Simulation summary

Q: What does TASK on r2SCAN geometries give for Si3Ge (P-4m2) with Bi on 3.12% of the Ge sites (3.8×10²⁰ cm⁻³) (ordered alloy, periodic array of neutral dopants, at the undoped r2SCAN lattice, no spin-orbit coupling) (remark: the same calculation in HSE06 missed its lab check; the sampled k-points may miss some valleys)?
A: The optical effective mass (undoped host with as many electrons in jellium) is 0.431 m_e and the unscreened plasma energy (undoped host with as many electrons in jellium) is 1.10 eV.

Task: estimate the r2SCAN+rVV10//rev-vdW-DF2 result for BH3 adsorbed on Ru(0001) precovered with 11.8 O per nm² (1.02 nm² cell) (remark: the same calculation in rev-vdW-DF2 missed its lab check on clean surfaces).
Answer: adsorption energy (negative if bound) -1.77 eV and change in adsorption energy from the clean surface (positive if weaker) 1.57 eV

Q: What does r2SCAN+rVV10 give for the band of the skeletal bend at CH bonded to two C and Ru (mixed with the antisymmetric Ru-C stretch of CH bonded to two C and Ru; the lower in wavenumber of 2 such; 2 modes per cell) at the reacting site before the step O-Ru(C5H5)* + H2O → O-Ru(OH)* + CpH (earlier: RuCp2 binds at O-H and loses Cp as CpH) on α-cristobalite SiO2(101) with 4.9 single silanols per nm² (1.6 nm² cell) (remark: such values missed their lab check in r2SCAN+rVV10)?
A: The harmonic wavenumber of the band's lowest mode is 577 cm-1 and the harmonic wavenumber of the band's highest mode is 587 cm-1.

Q: What does LAK on r2SCAN geometries give for a Ga atom (bonded to 4 O; 3.36 Å from the defect) at an O vacancy (charge 0; the missing O was bonded to 1 In and 2 Ga; nearest metals Ga at 1.7 Å, In at 1.8 Å, Ga at 2.4 Å, Ga at 3.4 Å and Ga at 3.4 Å) in amorphous ternary oxide containing indium and gallium in a mole ratio of 1 to 2 (remark: such values missed their lab check; a learned potential made the glass; it may ionize in a larger cell)?
A: The quadrupole coupling C_Q of ⁷¹Ga is 32.2 MHz.

Task: estimate the DFT (PBEsol) result for a (110) rs-MgO/rs-ZnO SL (2 and 2 cation planes in turn, stress-free, space group Pmmn) (remark: not checked against measurements).
Answer: lowest zone-center optical phonon (16-atom cell, no LO-TO splitting) 127 cm-1 and highest zone-center optical phonon (16-atom cell, no LO-TO splitting) 534 cm-1

Q: What does r2SCAN meta-GGA give for the Mo–H complex (Mo_W–H_i) in 2H-tungsten(IV) selenide (2H polytype, at the measured lattice, charge +1, Cs symmetry, atom: the defect's H, with 3 W as neighbours)?
A: The single-atom (Einstein) wavenumber (stiffest axis, with all other atoms held) is 1351 cm-1, the single-atom (Einstein) wavenumber (middle axis, with all other atoms held) is 1344 cm-1 and the single-atom (Einstein) wavenumber (softest axis, with all other atoms held) is 790 cm-1.

Task: estimate the ωB97M-V/C-PCM//B3LYP-D4 result for cleavage of Si-O in Si(C6H5)(OH)2-OSiH3(aq) under acid hydrolysis by H3O⁺, cluster model of a low-k dielectric film or silane monolayer (extra explicit waters: 3, etchant: 1 M, mechanism: associative) (remark: this method missed its lab check; the change with temperature is unreliable; probably too high, as the hydronium must stay beside the bond).
Answer: log10 of the Eyring rate per bond in s⁻¹ (80 °C, 1 mol/L of etchant) -1.0 and log10 of the Eyring rate per bond in s⁻¹ (160 °C, 1 mol/L of etchant) -0.3

Task: estimate the LAK with a full core hole on r2SCAN geometries result for an O atom (neighbours Zn at 1.92 Å (which has 4 O), In at 2.06 Å (5 O), In at 2.14 Å (6 O)) in amorphous In-Ga-Zn oxide (In:Ga:Zn = 10:1:1) (defect-free, quenched sample 3, rearranged to a lower form, 1 eV broadening, energy scale calibrated to ZnO's measured peak) (remark: such values missed their lab check; a learned potential made the glass).
Answer: onset of the O K-edge absorption (where the cross-section reaches 0.25 Mb) 531.66 eV, centroid of the O K-edge absorption (over 528 to 548 eV) 538.50 eV, peak energy of the O K-edge absorption (1st of 4 peaks) 533.6 eV, peak energy of the O K-edge absorption (2nd of 4 peaks) 536.4 eV, peak energy of the O K-edge absorption (3rd of 4 peaks) 538.3 eV and peak energy of the O K-edge absorption (4th of 4 peaks) 545.3 eV

Task: estimate the r2SCAN meta-GGA result for interfacial Mn at coincident Ru(0001)/w-AlN(000-1) (N-terminated) (solute on an Ru site 1.0 Å from the interface, one per 0.76 nm², 4:3 cell match, 30° rotation, AlN strain 0.5% and 0.5%) (remark: not checked against measurements; an idealized interface, with no sites tried inside the AlN).
Answer: segregation energy from a substitutional site in bulk Ru (negative if bound) -0.63 eV

Task: estimate the r2SCAN meta-GGA result for an O atom (bonded to 3 Ga; 2.59 Å from the defect) at an O vacancy holding one H (charge -1; as H on metal; the missing O was bonded to 2 Ga and 1 Zn; nearest metals Ga at 1.4 Å, Ga at 1.8 Å, Zn at 2.8 Å, Ga at 3.2 Å and Ga at 3.3 Å) in amorphous ternary oxide containing gallium and zinc in a mole ratio of 5 to 1 (remark: such values missed their lab check; a learned potential made the glass; metals trap two of the electrons; the sign means little, as η is near 1).
Answer: quadrupole coupling C_Q of ¹⁷O 5.09 MHz and field-gradient asymmetry η 0.92

Q: What does HSE06 hybrid DFT give for a Rh-on-Si substitution in zincblende carborundum (3C polytype, charge -1, spin 1, about Cs symmetry, nucleus: C with 3 Si at 1.84 to 1.87 Å and 1 Rh at 2.02 Å, 2.02 Å from the atom with the most spin, the lower in isotropic coupling's size of 2 such) (remark: the ground state is unsure)?
A: The principal ¹³C hyperfine value (smallest in size) is -1.36 MHz, the principal ¹³C hyperfine value (middle in size) is -3.99 MHz, the principal ¹³C hyperfine value (largest in size) is 9.81 MHz and the core-polarization part of the isotropic ¹³C hyperfine coupling is -4.82 MHz.

Task: estimate the ωB97M-V/C-PCM//B3LYP-D4 result for the aqueous cleavage of the Si-O bond of SiH(SiH3)2-OH (a cluster model of silicon) by water (helped by H3PO4) (extra explicit waters: 3, etchant: 1 M, mechanism: associative) (remark: this method missed its lab check).
Answer: Gibbs energy barrier at 25 °C (largest rise from the reactants or any minimum reached first) 67.0 kJ/mol and log10 of the Eyring rate per bond in s⁻¹ (25 °C, 1 mol/L of etchant) 1.0

Q: What does DFT (PBEsol) give for a single Co adatom on graphene under 1.5% of biaxial tension (remark: the same calculation in r2SCAN+rVV10 missed its lab check on barriers; functionals disagree on its spin)?
A: The hopping diffusion barrier in the easiest direction is 0.697 eV.

Task: estimate the r2SCAN+rVV10 on r2SCAN geometries result for an extra Co atom in amorphous Na2Si2O5 (charge 0, mean over cells) (remark: not checked against measurements; a learned potential made the glass; an electronic state is unsure; a lower path may be missing).
Answer: barrier to migrate 10 Å from its lowest site 1.84 eV

Q: What does r2SCAN meta-GGA give for an In atom (bonded to 5 O and 1 H; to 6 O without the defect; 2.31 Å from the defect) at an O vacancy holding one H (charge +1; as H on metal; the missing O was bonded to 2 In and 2 Ga; nearest metals Ga at 1.9 Å, Ga at 2.4 Å, In at 2.4 Å, In at 2.8 Å and In at 3.4 Å) in amorphous phase of In-Ga-Zn-O with 2:3:1 cation stoichiometry (remark: not checked against measurements; a learned potential made the glass; without the cell's charged background, about 0.2 eV higher per unit of positive charge; with the core hole its sign may differ)?
A: The initial-state In 1s binding-energy shift (relative to its element's mean in the defect-free film) is -0.14 eV and the initial-state In 1s binding-energy shift (relative to the same atom without the defect) is 0.10 eV.

Task: estimate the LDA on r2SCAN+rVV10 geometries result for the short-circuited Zr/wz-Zn0.67Mg0.33O/Zr heterostructure with all layers (0001)-oriented (8 cation planes across the film, ordered cation sublattice with zigzag chains of the minority species, film's in-plane lattice imposed on hcp Zr, no domain walls) (remark: the same calculation in r2SCAN+rVV10 missed its lab check; an interface reacted; carriers spilled into the film in r2SCAN+rVV10, so barriers and fields reflect a pinned band edge, not the interface; includes any change in the interface's bonding).
Answer: change in the electron barrier on polarization switching (pointing away from the electrode minus toward it) -0.71 eV

Q: What does r2SCAN meta-GGA give for GaAs (space group F-43m) doped with 3.4×10²⁰ cm⁻³ Zr occupying 1.56% of the Ga sublattice (neutral dopants on a regular lattice, r2SCAN cell of the dopant-free crystal, SOC off) (remark: not checked against measurements; dopant states pin the Fermi level, so the carrier count is an estimate)?
A: The mean energy of the majority-spin Zr d level in the conduction band (above the valence band edge) is 1.17 eV, the bottom of the majority-spin Zr d level in the conduction band (above the valence band edge) is 1.05 eV, the top of the majority-spin Zr d level in the conduction band (above the valence band edge) is 1.26 eV, the filling of the majority-spin Zr d level in the conduction band is 45 % and the share on Zr of the majority-spin Zr d level in the conduction band is 67 %.

Task: estimate the r2SCAN+rVV10 result for a surface Si atom (bonded to 4 Ni, and to S of the adsorbate; level with the adsorbate-free surface's top heavy atom) beside reacted BuSH (split into C4H9S (on Si) and H (on Si)) on bare NiSi(010), in the setting Pnma, whose b is the shortest axis (coverage 0.89 per nm²) (remark: the thin slab distorts; the surface is metastable, as it has a lower form; other products may be lower).
Answer: shortest bond length Si-Ni 2.27 Å, longest bond length Si-Ni 2.34 Å and bond length Si-S (to the adsorbate) 2.34 Å

Q: What does RPBE//r2SCAN+rVV10 give for the reaction Ni(PF3)3* → Ni(PF3)3(g) at the added Ni atom (originally bonded to 3 Ni) on Ni(111) with an adatom (1.30 nm² cell) (remark: not checked against measurements; a state may be metastable)?
A: The desorption energy of the etch product is 0.50 eV.

Task: estimate the r2SCAN on HSE06 geometries result for the Sc–vacancy complex (Sc_Ga–V_N) in wurtzite gallium mononitride (charge q = -1, electron spin 1, symmetry ≈ Cs) (remark: the ground state is unsure).
Answer: net spin on all the Ga atoms 0.92 electrons, net spin on all the N atoms 0.62 electrons and net spin on all the Sc atoms 0.46 electrons

Q: What does ωB97M-V//ωB97X-D3(BJ) give for the gas-phase dissociation Pt(CO)2(NMe3)⁺ → Pt(CO)(NMe3)⁺ + CO (remark: not checked against measurements; far from the other functionals)?
A: The dissociation energy at 0 K is 0.93 eV.

Q: What does HSE06 hybrid DFT give for a vanadium-on-B substitution in cubic boron monoarsenide (spin magnetic moments of 2 and 3 μB in charge states 0 and -1, respectively, metastable in charge state -1)?
A: The transition level above valence band (0/-1) is 1.62 eV and the transition level below conduction band (0/-1) is 0.21 eV.

Q: What does LAK on r2SCAN geometries give for an O atom (bonded to 2 In, 1 Ga and 1 Zn at 1.87 to 2.38 Å) in amorphous phase of In-Ga-Zn-O with 2:1:2 cation stoichiometry (defect-free, melt-quenched sample 5) (remark: such values missed their lab check; a learned potential made the glass)?
A: The quadrupole coupling C_Q of ¹⁷O is 3.40 MHz.

Q: What does r2SCAN + transition-state theory give for a-Ga-Zn-O (Ga:Zn = 1:2) containing an H_i defect (sample #6, 156 atoms) (remark: a learned potential made the glass; the activation energy is too high, to judge by measurements)?
A: The activation energy of the defect's diffusivity (charge +1, 100 to 400 °C) is 0.95 eV and the log10 of the diffusivity's Arrhenius prefactor in cm²/s (charge +1, 100 to 400 °C) is -1.5.

Q: What does binary-encounter-Bethe (BEB) theory on G0W0 levels//ωB97X-D3(BJ) give for gaseous ZrHCl3 (name: trichlorohydridozirconium) (remark: not checked against measurements)?
A: The peak total electron-impact ionization cross section is 14.7 Å² and the electron energy at the peak of the ionization cross section is 69 eV.

Q: What does HISS give for the H-decorated V_N near the interface of h-BN on 1L MoS2 (1.8 Å into the h-BN from interface 1) (remark: one site in one model; includes a wider rearrangement of the stack; not checked against measurements)?
A: The binding energy (positive if bound) relative to a free H atom (Fermi level at the VBM of monolayer MoS2) is 3.14 eV and the binding energy (positive if bound) relative to a free H atom (Fermi level at mid-gap of monolayer MoS2) is 2.07 eV.

Q: What does r2SCAN meta-GGA give for the N–Ta complex (N_O–Ta_Hf) in HfZrO4 (hafnium zirconate) [#7] (polar orthorhombic phase, Hf and Zr in alternate (001) planes, charge +2, at a 3-fold site of O, C1 symmetry, local vibrational mode: the only one) (remark: may lie within the host's longitudinal optical band)?
A: The share of the mode's kinetic energy (on the defect's N) is 0.45 and the share of the mode's kinetic energy (on an O 1.54 Å from the defect's N) is 0.32.

Task: estimate the LAK on r2SCAN geometries result for a Zn atom (bonded to 4 O; 3.84 Å from the defect) at an O vacancy holding one H (charge +1; as H on metal; the missing O was bonded to 1 In and 2 Zn; nearest metals Zn at 1.7 Å, Zn at 1.9 Å, In at 2.2 Å, Zn at 3.3 Å and Zn at 3.5 Å) in amorphous In-Zn oxide (In:Zn = 1:1) (remark: such values missed their lab check; a learned potential made the glass).
Answer: quadrupole coupling C_Q of ⁶⁷Zn 24.2 MHz

Q: What does r2SCAN+rVV10 give for the perovskite compound PbTiO3 ((111) film, 0% equibiaxial in-plane strain, Cm phase, pseudocubic axes labelled so that a ≤ b ≤ c) (remark: not checked against measurements)?
A: The mean polar displacement of Ti along a is 0.019 Å, the mean polar displacement of Ti along b is 0.019 Å and the mean polar displacement of Ti along c is 0.270 Å.

Q: What does DFT (PBEsol) give for TiO2 (titanium(IV) oxide) [#136] (rutile type, tensile loading in the [100] direction, transverse and shear stresses relaxed)?
A: The true tensile stress (at 1% tensile strain) is 1.38 GPa.

Q: What does r2SCAN+rVV10 give for the ligand transfer F* + HCl → Cl* + HF, which hands Cl to a top Sc atom (originally bonded to 6 F) on ScF3(100) at its sixfold site (1.62 nm² cell) (remark: not checked against measurements)?
A: The energy of the most strongly bound state found (relative to the separated reactants) is -1.22 eV and the reaction energy (from the most strongly bound state found to the separated products) is 1.39 eV.

Q: What does PBEsol on r2SCAN geometries give for the Fe interstitial in tantalum nitride (Ta5N6) [#193] (remark: not checked against measurements)?
A: The solution energy (against bulk Fe) is 2.56 eV.